Crystal, Case, Theory, Remark, Trap level Et − Ev (+2/+1) [eV], Trap depth Ec − Et (+2/+1) [eV]
wurtzite GaN, "Ca_Ga-V_N, total magnetization (μB): 0 for q = +2, 1 for q = +1", HISS, this method missed its lab check, 1.29, 2.77